First-principles data

compound & symmetry & theory & remark & alloy formation enthalpy from the P63/mmc parent compounds Na$_{3}$P and K$_{3}$P [meV per atom] \\
\hline
KNa5P2 & P-6m2 & LDA & doubtful: it includes the strain energy of another functional's geometry & 53.66 \\